kyawthuite (bismuth antimonate) (C2/c) by DFT-r2SCAN → calculated band-gap energy 3.4 eV
RuTi7S24 (Cm) by r2SCAN+rVV10 → E_form -1.0 eV/atom